| Crystal | Symmetry | Functional | Result | expt. |
|---|---|---|---|---|
| rubidium yttrium magnesium bromide RbYMgBr6 | P-31c | r2SCAN+rVV10 shifted to the HSE06 gap | E_onset (direct absorption, α = 1/μm) 5.62 eV; calculated optical absorption onset relative to E_g 0.06 eV; E_onset (direct absorption, α = 10/μm) 5.73 eV; α at 589 nm (direct transitions only) 0.00 per μm; ideal PCE at 0.5 μm absorber thickness (direct transitions only) 0.0 % | - |
| bismuth indium tin selenide BiInSn2Se5 | Cmc21 | r2SCAN+rVV10 | electric field gradient V_zz at Bi 2.99 ×10²¹ V/m²; electric field gradient asymmetry η at the bismuth nucleus 0.63; Bi quadrupolar coupling constant C_Q (absolute value) 30.5 MHz; highest nuclear quadrupole resonance frequency of bismuth 4.92 MHz; electric field gradient V_zz at In -6.55 ×10²¹ V/m²; electric field gradient asymmetry η at the indium nucleus 0.91 | - |
| barium aluminum silicide BaAl2Si2 | P-3m1 | r2SCAN | interband ε_2 at 0.5 eV 1.0; interband ε_2 at 0.75 eV 0.82; interband ε_2 at 1 eV 11; interband ε_2 at 1.25 eV 13; interband ε_2 at 1.5 eV 9.3; interband ε_2 at 2 eV 8.1 | - |
| intermetallic V2WPd | Cmmm | r2SCAN | largest magnetic moment from the spin density integrated over an atomic sphere 1.01 μ_B | - |
| TaNi4Ga3 | R-3m | r2SCAN | formation energy from the elements -0.33 eV per atom | - |
| YRu3Si2 | P6/mmm | r2SCAN | mean Bader basin volume V_Bader of Y 15.0 Å³; mean Bader basin volume V_Bader of Ru 18.9 Å³; mean Bader basin volume V_Bader of Si 12.0 Å³ | - |
| lead sulfide PbS | I4/mmm | r2SCAN | r2SCAN gap without SOC 0.85 eV | PbS (phase not stated): band gap 0.41 eV (direct, bulk) |
| CaY2MgO | P4/mmm | r2SCAN | electric field gradient V_zz at Mg -0.24 ×10²¹ V/m²; electric field gradient asymmetry η at the magnesium nucleus 0.00; Mg quadrupolar coupling constant C_Q (absolute value) 1.17 MHz; highest nuclear quadrupole resonance frequency of magnesium 0.352 MHz; electric field gradient V_zz at O -0.21 ×10²¹ V/m²; electric field gradient asymmetry η at the oxygen nucleus 0.00 | - |
| potassium palladium platinum selenide K2Pd3PtSe6 | R-3m | r2SCAN+rVV10 | energy separation ΔE to the next valence band 0.03 eV | - |
| beryllium molybdenum fluoride BeMoF5 | C2/c | r2SCAN+U | Mo 4d orbital occupancy per atom 3.8; occupied Mo 4d band center relative to the valence band maximum -2.24 eV; F 2p orbital occupancy per atom 5.6; occupied F 2p band center relative to the valence band maximum -4.44 eV | - |
| intermetallic TiNiZnAl | F-43m | r2SCAN | shortest Ni–Al bond length 2.59 Å; shortest Ti–Ni bond length 2.59 Å; shortest Ti–Zn bond length 2.59 Å | - |
| intermetallic Zr5TiIr6 | C2/m | r2SCAN | mean Bader basin volume V_Bader of Zr 12.8 Å³; mean Bader basin volume V_Bader of Ti 8.8 Å³; mean Bader basin volume V_Bader of Ir 23.3 Å³ | - |